Calculated properties

r2SCAN+rVV10 predicts that orthorhombic KInSe (Pmn21, #31) has a density of 3.84 g/cm³, an energy above competing phases of 132 meV/atom and a cohesive energy of 2.93 eV/atom.